Simulation summary

Crystal & Space group & System & Theory & Remark & Result \\
\hline
L12 Ni3Sn & - & Rh(Sn) center, 1 of 8 replaced & DFT-r2SCAN & - & DOS near E_F (about ±0.4 eV) 1.012 states/eV per atom \\
Ti2MoSb & P4/mmm & (110) surface, 4.8 Å film & DFT-r2SCAN & - & surface energy per unit area 1.2 J m⁻² \\
ScHfP2 & I41/amd, No. 141 & (110) slab, film thickness 9.2 Å & DFT-HSE06 & doubtful: it includes the strain energy of another functional's geometry & surface energy per unit area 1.7 J m⁻² \\
Ti3TaAl2N2 & P3m1, No. 156 & neutral V(Al) center (next to 6 Al and 6 Ti), 32-atom supercell, referenced to the pure elements & DFT-PBEsol & - & defect formation enthalpy ΔH_f 3.3 eV \\
Al5P2As2Sb & Cm, No. 8 & (010) slab, film thickness 4.0 Å & WC & - & ionization energy 5.5 eV \\
Sc2Zn & I4/mmm & (100) surface, 4.9 Å film & DFT-r2SCAN & - & surface energy per unit area 1.4 J m⁻² \\
Hf3Zr3TiN7 & I4mm, No. 107 & - & PBEsol+DMFT & - & max. long-lived d moment (PM state) 0.151 μB; largest unscreened (instantaneous) d-shell local moment 1.433 μB \\
CdSe & Fm-3m & - & DFT-PBEsol & - & DOS near E_F (about ±0.4 eV) 0.285 states/eV per atom \\
CaYSe2 & R-3m & P substituting for Se, 1 in 14 & r2SCAN+D3(BJ) & - & DOS near E_F (about ±0.4 eV) 0.335 states/eV per atom \\
In2Ga2P3As & P1, No. 1 & neutral V(Ga) center (site 4 of 4), 32-atom host supercell & DFT (LDA) & doubtful & M_tot per cell 0.967 μB \\
Fe3Al2Si & P63/mmc, No. 194 & - & MACE-MPA-0 (machine-learned potential) & - & c44 51.34 GPa; Poisson's ratio ν_H in the Hill approximation 0.320; longitudinal acoustic velocity (polycrystalline average) 6.826 km s⁻¹; shear sound speed (polycrystalline) 3.513 km s⁻¹; elastic Debye temperature θ_D 507.8 K \\
Sr2SnSb2 & P4/mbm, No. 127 & - & r2SCAN+SOC & - & formation energy -0.8 eV/atom \\
NpOSe & P4/nmm, No. 129 & - & SCAN+rVV10 & doubtful & DOS near E_F (about ±0.4 eV) 1.791 states/eV per atom; spin polarisation near the Fermi level 99.65 % \\
RbK2BiI6 & R3, No. 146 & In(Bi) center, 1 of 4 replaced & DFT-HSE06 & - & cell parameter a 8.753 Å; lattice parameter c 22.84 Å; ⟨d_NN⟩ (dopant site, 6-fold coordination) 2.946 Å; relative variation of the volume per atom -1.179 % \\
YGe2NbO8 & I-4m2 & Ga substituting for Ge (site 1 of 2), 1 in 8 & DFT-PBEsol & doubtful: the moment doesn't fit the electron count, so bands are partly filled on this k-mesh & theoretical widest DOS gap near the Fermi level E_F 3.198 eV; theoretical energy separation between the highest filled and lowest empty states 0.000 eV \\
Ca3Pd2Au & P4/mmm, No. 123 & - & SCAN+rVV10 & doubtful: it includes the strain energy of another functional's geometry & formation energy -0.8 eV/atom \\
LaB2C & R-3m, No. 166 & neutral B(C) center, 48-atom host supercell & DFT-HSE06 & - & DOS near E_F (about ±0.4 eV) 0.226 states/eV per atom \\
Mg2Pb4S3Se3 & P1, No. 1 & Sb(S) center (site 2 of 3), 1 of 6 replaced & DFT-r2SCAN & - & substitution energy E_sub 2.3 eV \\
YGeS & P4/nmm, No. 129 & - & PET-OMAD-S (machine-learned potential) & - & average volume per atom 20 Å³ per atom \\
Cs3RbNa2As2 & P3m1, No. 156 & (11-20) slab, film thickness 10.8 Å & DFT-r2SCAN & - & mean nearest-neighbor separation 3.227 Å; slab thickness between the outermost nuclei 9.519 Å; smallest interatomic separation 2.826 Å \\
Zr2Ti3Ni2 & C2/m & Co substituting for Ni, 1 in 8 & DFT-r2SCAN & - & DOS near E_F (about ±0.4 eV) 1.020 states/eV per atom \\
BaPtN & P42/mmc & neutral O interstitial, 24-atom cell, from the pure elements & DFT-PBEsol & doubtful & defect formation enthalpy ΔH_f -1.6 eV \\
CsMnBiCl6 & P312 & neutral Cl interstitial, 27-atom cell & DFT-PBEsol & - & theoretical energy separation between the highest filled and lowest empty states 0.167 eV \\
LiBa2PtO6 & Fm-3m, No. 225 & neutral V(Li) center, 40-atom host supercell & optB88-vdW & - & DOS near E_F (about ±0.4 eV) 0.757 states/eV per atom \\